Computed values

Within BLYP, SrZn2Al2 in Fmmm is found to have a density of electronic states g(E) within roughly 0.4 eV on either side of the Fermi level of 0.412 states/eV per atom.